Formula & Symmetry & Functional & Result \\
\hline
LiSn$_3$Se$_4$ & Pm$\bar{3}$m & r2SCAN+rVV10 & net magnetic moment 0.00 μB/atom \\
YBi$_2$S$_4$Br & C2/m & DFT-HSE06 & calculated least direct gap 2.45 eV \\
Au$_3$TaTe$_4$ & P$\bar{4}$3m & r2SCAN+rVV10 & static dielectric constant 10.6 \\
NaLuSn & F$\bar{4}$3m & GW (G₀W₀@r2SCAN) & calculated band gap 1.26 eV \\
NaScMo2O8 & P-3m1 & DD-r2SCANH with spin-orbit coupling & excess of the least direct gap over the band gap by DD-r2SCANH 0.00 eV \\
RbSb3Se5 & Pnma & r2SCAN+rVV10 & lowest optical vibration 16 cm⁻¹; highest vibration at Γ, with the longitudinal shift 212 cm⁻¹ \\
ZnH2 & I-42d & DFT-r2SCAN & formation energy 0.07 eV/atom \\
SrCaSn & Pnma & DFT-r2SCAN & density 3.90 g/cm³; energy above competing phases -36 meV/atom; cohesive energy 3.19 eV/atom \\
Sr$_2$AgO$_3$ & Immm & r2SCAN+rVV10 & width of the clear window above the lowest plasmon 0.77 eV; width of the hyperbolic range of photon energy 1.85 eV; chroma C* 29; lightness L* 54; redness a* 23; yellowness b* 16 \\
W3O6(BO3)2 & P1 & at 0 K, PBEsol & largest clamped Pockels coefficient r 116.00 pm/V; largest clamped n³r 1350.5 pm/V; largest clamped n³r over the permittivity along the field 28.85 pm/V \\
RbF3 & R-3m & r2SCAN+rVV10 & lowest optical vibration at Γ 126 cm⁻¹; highest vibration at Γ, with the longitudinal shift 634 cm⁻¹ \\
ScMgH4 & R-3m & DFT-r2SCAN & formation energy -0.46 eV/atom \\